Calculated properties

r²SCAN+rVV10 run on Ba(OH)2·2H2O (Cm, No. 8) finished: net magnetic moment = 0.00 μB per atom
r²SCAN+rVV10 run on TlZn3PTe3 (R3m) finished: net magnetic moment = 0.00 μB per atom
DFT (r2SCAN) run on BaCaZr2O6 (Cmcm) finished: net magnetic moment = 0.00 μB per atom
DFT-PBE run on ZrLuCl7 (C2/m, No. 12) finished: net magnetic moment = 0.00 μB per atom
DFT (r2SCAN) run on IrLi2 (P6_3/mmc, No. 194) finished: net magnetic moment = 0.00 μB per atom
DFT (r2SCAN) run on AgRbS (I4/mmm, No. 139) finished: net magnetic moment = 0.00 μB per atom
DFT (r2SCAN) run on Li3Mn5N4 (Cm) finished: net magnetic moment = 0.00 μB per atom
r²SCAN+D4 run on NbSiS2Br6 (P-1, No. 2) finished: net magnetic moment = 0.00 μB per atom
r²SCAN+D4 run on AuLiCl2 (P6_3/mmc, No. 194) finished: net magnetic moment = 0.00 μB per atom
DFT (r2SCAN) run on Ir4Mn2LaSi2 (I4/mmm, No. 139) finished: net magnetic moment = 0.00 μB per atom
r²SCAN+D4 run on ordered Y3BiSe2.5S3.5 (Pm, No. 6) finished: net magnetic moment = 0.00 μB per atom
r²SCAN+rVV10 run on AuCa2O2Cl (R-3m, No. 166) finished: net magnetic moment = 0.00 μB per atom
DFT (r2SCAN) run on ordered Mg0.5Zn1.5IrPt (P4/mmm, No. 123) finished: net magnetic moment = 0.00 μB per atom
DFT (r2SCAN) run on VCr4MnS8 (Pm, No. 6) (remark: the magnetic order is undecided) finished: net magnetic moment = 0.00 μB per atom
DFT (r2SCAN) run on TaTiLaO6 (P-31c, No. 163) finished: net magnetic moment = 0.00 μB per atom
r²SCAN+rVV10 run on GePN3 (P2_1, No. 4) finished: net magnetic moment = 0.00 μB per atom